At the HSE06 level, SnGe5SeTe5 in Cm (-3% uniaxial strain along [001]) shows a calculated band gap of 0.38 eV.

According to HSE06, Zn4HgS2Te3 in No. 160 (+1% biaxial strain in the (0001) plane) has a calculated band gap of 0.35 eV.

According to SevenNet-0 (machine-learned potential), CSe2 in Cmce (remark: doubtful: it includes the strain energy of another functional's geometry) has a formation energy of 0.66 eV per atom.

According to PBEsol, NaAu2PO4 in I-42m has a reflectance at 589 nm of 18.73 %, a refractive index at 589 nm of 2.396, an extinction coefficient at 589 nm of 0.510, a refractive index at 193 nm of 1.715 and an extinction coefficient at 193 nm of 0.767.

At the MACE-MPA-0 (machine-learned potential) level, SnIn2ZnO6 in No. 146 shows an elastic constant C44 of 44.92 GPa, a Poisson's ratio (Hill average) of 0.330, a longitudinal speed of sound in a polycrystal of 5.586 km/s, a transverse speed of sound in a polycrystal of 2.812 km/s and an elastic Debye temperature of 404.4 K.

According to r2SCAN, Ir4FeSr2Ge3 in No. 115 has a formation energy of -0.58 eV per atom.

At the PBEsol level, SnSi8C in R3m (at 3 GPa) (remark: doubtful) shows a density of states within about 0.2 eV of the Fermi level of 0.169 states/eV per atom.

At the RPA@r²SCAN level, NbGe2O6 in No. 162 shows a formation energy of -2.06 eV per atom.

At the MACE-MPA-0 (machine-learned potential) level, NiAu2InBi in P3m1 shows a lowest optical phonon at the zone centre (negative if imaginary) of 17.48 cm⁻¹.

According to MACE-MPA-0 (machine-learned potential), HfCo2NiSi5 in P3m1 (-0.8% uniaxial strain along [0001]) has an energy relative to the unstrained cell of 0.519 meV/atom and a uniaxial stress, positive in tension of -1.471 GPa.

At the PBEsol level, MnPd2Ni in P4/mmm (remark: not the ground state) shows a bulk modulus of 174 GPa.

According to MACE-MPA-0 (machine-learned potential), PdCe2Ge in No. 11 has a bulk modulus of 62 GPa.

According to EAM (force field), Ag5Pd4 in No. 71 has a bulk modulus of 134 GPa.

At the PBEsol level, WHg3N4 in No. 121 (-1% uniaxial strain along [001]) shows a calculated band gap of 0.00 eV.

According to PBEsol, Al4Pt3Ni3Co2 in No. 6 (at 10 GPa) has a density of states within about 0.4 eV of the Fermi level of 0.770 states/eV per atom, a spin polarisation near the Fermi level of -16.84 % and a largest spin moment on one atom of 0.759 μB.

At the r2SCAN level, RaSr4O5 in C2/m shows a density of 5.894 g/cm³, a mean distance to the nearest neighbour of 2.547 Å, a lattice constant a of 12.41 Å, a lattice constant b of 3.725 Å, a lattice constant c of 9.199 Å and a β of the conventional cell of 119.6 °.